Crystal; Space group; Method; L* value; CIE a*; CIELAB yellow-blue coordinate b*; CIE 1976 a,b chroma
CuIn₂Se₄; C2/m, no. 12; r2SCAN+rVV10; 60; -1; -6; 6
YNiPdSi₂; I4̄m2, no. 119; r2SCAN meta-GGA; 72; 7; 5; 9
Sc₂AuSi₂; P4/mbm, no. 127; r2SCAN meta-GGA; 74; 0.00; 0.00; 1
Y₂Ag₃ZnAl₄; P4̄m2, no. 115; r2SCAN meta-GGA; 72; 2; -6; 6
ScHf₃Ni₄; Pm, no. 6; r2SCAN meta-GGA; 78; -1; 5; 5
Sr₅Si₃; I4/mcm, no. 140; r2SCAN meta-GGA; 73; -1; -4; 4
CaPtSi; P2₁3, no. 198; r2SCAN meta-GGA; 78; 3; 2; 4
ZrTiZnN; Cmcm, no. 63; r2SCAN meta-GGA; 79; 0.00; 6; 6
Ba2Mg3In4Ga; P-4m2; r2SCAN meta-GGA; 80; 1; -3; 3
Sc₅NbC₄; C2/m, no. 12; r2SCAN meta-GGA; 72; 2; 13; 13
Pd5Pt4Al4; I4/m; r2SCAN meta-GGA; 81; 0.00; 6; 6
Ca₂Cu₃In; Fmmm, no. 69; r2SCAN meta-GGA; 84; -1; 5; 5